## InAu$_{4}$P$_{10}$ (#160)
r2SCAN results
Bader volume averaged over Au sites: 22.8 Å³
Bader volume averaged over In sites: 17.9 Å³
Bader volume averaged over P sites: 18.2 Å³

## SnAuPdLa (#164)
r2SCAN results
Bader volume averaged over La sites: 21.4 Å³
Bader volume averaged over Pd sites: 21.2 Å³
Bader volume averaged over Au sites: 25.7 Å³
Bader volume averaged over Sn sites: 24.4 Å³

## VLaO$_{4}$ (#88)
r2SCAN results
Bader volume averaged over La sites: 17.7 Å³
Bader volume averaged over V sites: 7.1 Å³
Bader volume averaged over O sites: 14.0 Å³

## InNaTeSe (#9)
r²SCAN+rVV10 results
Bader volume averaged over Na sites: 10.8 Å³
Bader volume averaged over In sites: 21.9 Å³
Bader volume averaged over Te sites: 50.9 Å³
Bader volume averaged over Se sites: 41.9 Å³

## VAgCsBr$_{6}$ (#5)
r²SCAN+U+rVV10 results
Bader volume averaged over Cs sites: 39.7 Å³
Bader volume averaged over Ag sites: 18.2 Å³
Bader volume averaged over V sites: 10.3 Å³
Bader volume averaged over Br sites: 37.2 Å³

## Hf$_{2}$YF$_{11}$ (#72)
r2SCAN results
Bader volume averaged over Y sites: 11.9 Å³
Bader volume averaged over Hf sites: 9.6 Å³
Bader volume averaged over F sites: 14.4 Å³

## In$_{3}$CuMg$_{6}$ (#11)
r2SCAN results
Bader volume averaged over Mg sites: 9.4 Å³
Bader volume averaged over Cu sites: 36.7 Å³
Bader volume averaged over In sites: 42.4 Å³

## PbAs$_{2}$O$_{6}$ (#162)
r2SCAN results
Bader volume averaged over Pb sites: 22.0 Å³
Bader volume averaged over As sites: 6.0 Å³
Bader volume averaged over O sites: 13.4 Å³

## Cr$_{2}$ScK$_{3}$Se$_{6}$ (#12)
r2SCAN results
Bader volume averaged over K sites: 20.9 Å³
Bader volume averaged over Sc sites: 10.8 Å³
Bader volume averaged over Cr sites: 11.2 Å³
Bader volume averaged over Se sites: 32.8 Å³

## Au$_{2}$Ag$_{4}$Pd$_{3}$ (#12)
r2SCAN results
Bader volume averaged over Pd sites: 16.2 Å³
Bader volume averaged over Ag sites: 15.7 Å³
Bader volume averaged over Au sites: 18.4 Å³

## Al$_{2}$ZnPd$_{8}$ (#71)
r2SCAN results
Bader volume averaged over Pd sites: 17.5 Å³
Bader volume averaged over Zn sites: 11.2 Å³
Bader volume averaged over Al sites: 6.0 Å³

## HgCuTlCl$_{5}$ (#15)
r²SCAN+U+rVV10 results
Bader volume averaged over Tl sites: 30.4 Å³
Bader volume averaged over Cu sites: 13.6 Å³
Bader volume averaged over Hg sites: 20.3 Å³
Bader volume averaged over Cl sites: 29.5 Å³

## C$_{8}$H$_{12}$O$_{2}$S (#4)
r²SCAN+rVV10 results
Bader volume averaged over C sites: 9.5 Å³
Bader volume averaged over H sites: 6.4 Å³
Bader volume averaged over O sites: 18.8 Å³
Bader volume averaged over S sites: 6.9 Å³

## C$_{16}$H$_{30}$Al$_{2}$N$_{2}$O$_{2}$ (#2)
r²SCAN+rVV10 results
Bader volume averaged over N sites: 13.6 Å³
Bader volume averaged over H sites: 6.6 Å³
Bader volume averaged over Al sites: 4.5 Å³
Bader volume averaged over C sites: 10.8 Å³
Bader volume averaged over O sites: 16.7 Å³

## Rh$_{3}$NiCa$_{2}$Ge$_{4}$ (#115)
r2SCAN results
Bader volume averaged over Ca sites: 13.3 Å³
Bader volume averaged over Ni sites: 15.0 Å³
Bader volume averaged over Rh sites: 21.3 Å³
Bader volume averaged over Ge sites: 17.5 Å³

## Ga$_{2}$VTi$_{2}$ (#127)
r2SCAN results
Bader volume averaged over Ti sites: 11.6 Å³
Bader volume averaged over V sites: 15.8 Å³
Bader volume averaged over Ga sites: 20.2 Å³

## NiBaSb$_{2}$ (#42)
r²SCAN+rVV10 results
Bader volume averaged over Ba sites: 27.9 Å³
Bader volume averaged over Ni sites: 15.7 Å³
Bader volume averaged over Sb sites: 34.4 Å³

## In$_{4}$Au$_{2}$Y$_{3}$ (#12)
r2SCAN results
Bader volume averaged over Y sites: 17.1 Å³
Bader volume averaged over Au sites: 30.3 Å³
Bader volume averaged over In sites: 26.1 Å³

## Gd$_{5}$Si$_{4}$ (#62)
r2SCAN results
Bader volume averaged over Gd sites: 19.9 Å³
Bader volume averaged over Si sites: 29.1 Å³

## Rb7TeCl5 (Cmcm)
r²SCAN+rVV10 results
Bader volume averaged over Rb sites: 30.3 Å³
Bader volume averaged over Te sites: 69.0 Å³
Bader volume averaged over Cl sites: 40.2 Å³

## Ba5Nd8Mn4O21 (I4/m)
r²SCAN+U results
Bader volume averaged over Ba sites: 24.6 Å³
Bader volume averaged over Nd sites: 16.1 Å³
Bader volume averaged over Mn sites: 10.6 Å³
Bader volume averaged over O sites: 14.6 Å³

## OsCs$_{2}$Cl$_{6}$ (#225)
r²SCAN+rVV10 results
Bader volume averaged over Cs sites: 34.6 Å³
Bader volume averaged over Os sites: 13.7 Å³
Bader volume averaged over Cl sites: 29.1 Å³

## CsPO$_{2}$Cl$_{2}$ (#62)
r2SCAN results
Bader volume averaged over Cs sites: 37.4 Å³
Bader volume averaged over P sites: 4.5 Å³
Bader volume averaged over O sites: 20.1 Å³
Bader volume averaged over Cl sites: 30.5 Å³

## ZnAuCaBa (#38)
r2SCAN results
Bader volume averaged over Ba sites: 31.9 Å³
Bader volume averaged over Ca sites: 18.3 Å³
Bader volume averaged over Au sites: 41.0 Å³
Bader volume averaged over Zn sites: 31.1 Å³

## Zr$_{4}$BiTe$_{3}$ (#59)
r²SCAN+rVV10 results
Bader volume averaged over Bi sites: 34.1 Å³
Bader volume averaged over Zr sites: 17.9 Å³
Bader volume averaged over Te sites: 33.3 Å³

## Bi$_{2}$PdCa (#129)
r²SCAN+rVV10 results
Bader volume averaged over Ca sites: 14.4 Å³
Bader volume averaged over Pd sites: 21.9 Å³
Bader volume averaged over Bi sites: 33.3 Å³

## In$_{2}$Mg$_{3}$La (#71)
r2SCAN results
Bader volume averaged over La sites: 26.9 Å³
Bader volume averaged over Mg sites: 10.3 Å³
Bader volume averaged over In sites: 49.5 Å³

## SnIn$_{4}$Mg$_{7}$ (#164)
r2SCAN results
Bader volume averaged over Mg sites: 13.0 Å³
Bader volume averaged over In sites: 37.9 Å³
Bader volume averaged over Sn sites: 37.8 Å³

## Sc$_{3}$Se (#62)
r2SCAN results
Bader volume averaged over Sc sites: 18.7 Å³
Bader volume averaged over Se sites: 29.0 Å³

## RbAuNpSe3 (Cmcm)
r²SCAN+rVV10 results
Bader volume averaged over Rb sites: 27.1 Å³
Bader volume averaged over Au sites: 23.7 Å³
Bader volume averaged over Np sites: 19.9 Å³
Bader volume averaged over Se sites: 32.1 Å³

## NbAgCs$_{2}$S$_{4}$ (#70)
r²SCAN+rVV10 results
Bader volume averaged over Cs sites: 39.1 Å³
Bader volume averaged over Ag sites: 21.5 Å³
Bader volume averaged over Nb sites: 13.9 Å³
Bader volume averaged over S sites: 34.1 Å³

## CuRhCoGe (#216)
r2SCAN results
Bader volume averaged over Co sites: 11.0 Å³
Bader volume averaged over Rh sites: 15.6 Å³
Bader volume averaged over Cu sites: 10.4 Å³
Bader volume averaged over Ge sites: 12.8 Å³